First-principles data

Ru(dmbd)(CO)3 adsorbed on Ru(10-15) precovered with 5.9 O per nm², 1.69 nm² cell, dmbd: 2,3-dimethylbutadiene by rev-vdW-DF2 (remark: this method missed its lab check on clean surfaces; it may split as it lands; the search may have missed a lower arrangement of the layer; it binds differently on the clean surface) => adsorption energy penalty vs. the clean surface (positive = weaker binding) 1.61 eV